At the r²SCAN level, a (211)-oriented BaSrScGaSnO3 surface (space group Pbcm) shows a work function of 2.2 eV.